compound & space group & case & method & remark & result \\
\hline
γ-zirconium monohydride & - & - & DFT (LDA) & doubtful & ⟨v$_F$⟩ 3.238 10⁵ m/s \\
CaYPd$_8$B$_2$ (calcium yttrium palladium boride) & P$\bar{3}$1m, no. 162 & neutral missing Pd atom (v$_{Pd}$) (12-fold site), simulation box of 36 atoms & r2SCAN+rVV10 & - & DOS within ~0.4 eV of E$_F$ 0.290 states/eV per atom \\
CaV$_2$O$_5$ (calcium vanadium oxide) & Pmmn, no. 59 & S at the O position (S$_{O}$) (next to 1 V), 1/20 substitution & HLE17 & not the ground state & total magnetic moment per cell 8.002 μ_B; maximum atom-resolved spin moment 1.220 μ_B \\
Sc$_8$P$_3$Te$_3$S & R$\bar{3}$m, no. 166 & neutral missing Sc atom (v$_{Sc}$) (5-fold site), relative to the pure elements, supercell of 30 atoms & rev-vdW-DF2 & doubtful: it includes the strain energy of another functional's geometry & E$_{form}$ 2.2 eV \\
Co$_3$Se$_4$O$_{10}$Cl$_2$ & C2/m, no. 12 & - & PBEsol+DMFT & - & largest paramagnetic-state d-shell local moment at long times 2.878 μ_B; largest unscreened (instantaneous) d-shell local moment 2.901 μ_B \\
Ti$_6$Cr$_2$C$_3$N$_5$ & P1, no. 1 & neutral missing Ti atom (v$_{Ti}$) (site 1 of 6), relative to the pure elements, supercell of 32 atoms & hybrid DFT (HSE06) & doubtful: it includes the strain energy of another functional's geometry & E$_{form}$ 5.6 eV \\
MgNiSi (magnesium nickel silicide) & P4/nmm, no. 129 & neutral Ni-on-Mg antisite defect (Ni$_{Mg}$), relative to the pure elements, supercell of 48 atoms & hybrid DFT (HSE06) & doubtful: it includes the strain energy of another functional's geometry & E$_{form}$ 1.0 eV \\
MgSiO3 post-perovskite & Cmcm & Pd substituting for Mg, 1 in 12 & DFT-PBEsol & - & substitutional energy 7.0 eV \\
CsPdTe & C2/m & (010) surface, 4.6 Å film & hybrid DFT (HSE06) & - & computed E$_{gap}$ 1.1 eV \\
Sr4In3AuN4 & I4mm & - & SevenNet-0 (machine-learned potential) & - & heat of formation -0.4 eV atom⁻¹ \\
VIr3 & Pm-3m & As substituting for Ir, 16.7% As & DFT-PBEsol & - & DOS within ~0.4 eV of E$_F$ 0.823 states/eV per atom; spin polarization ratio near the Fermi energy 31.84 %; total magnetic moment per cell 1.255 μ_B; maximum atom-resolved spin moment 0.606 μ_B \\
Li2CaI4 & C2/m & - & SevenNet-0 (machine-learned potential) & - & bulk modulus B 11 GPa \\
Mg-Y-Rh compound MgYRh & Pnma, no. 62 & Ag at the Mg position (Ag$_{Mg}$), 1/8 substitution & r2SCAN+SOC & doubtful: it includes the strain energy of another functional's geometry & substitutional energy 0.3 eV \\
Nb$_4$InC$_2$P & P$\bar{6}$m2, no. 187 & (11$\bar{2}$0) slab, 4.8 Å thick film & HSEsol & - & DOS within ~0.2 eV of E$_F$ 0.429 states/eV per atom \\
Y-Rh-Pd-In compound YRhPdIn & F$\bar{4}$3m, no. 216 & (110) slab, 9.4 Å thick film & BLYP & - & workfunction 3.3 eV \\
W-Cu-Al compound WCu$_4$Al$_3$ & P4/mmm, no. 123 & (110) slab, 7.8 Å thick film & PET-OMat-S (machine-learned potential) & - & surface energy per unit area 1.4 J/m^2 \\